aluminum-doped 4H-SiC with a doping concentration of 10^20.2 cm⁻³, grown at 2200 °C, an anion share of 1 and a hydrogen pressure of 10^0 bar / VASP (PBEsol) (remark: hydrogen from H2 or its compound with the anion, whichever gives it the lower chemical potential) / log₁₀ of the hole density in cm⁻³: 19.77 / log10 of the compensating charge density in cm⁻³: 16.25 / dopant supersaturation: -0.512 eV
SnSe:Na ([Na] = 10^19.4 cm⁻³, growth temperature 700 °C, anion share 1) / VASP (PBEsol with hybrid band edges) / log₁₀ of the hole density in cm⁻³: 19.82 / log10 of the compensating charge density in cm⁻³: 16.02 / log10 of the solubility limit in cm⁻³: 20.44 / dopant supersaturation: -0.371 eV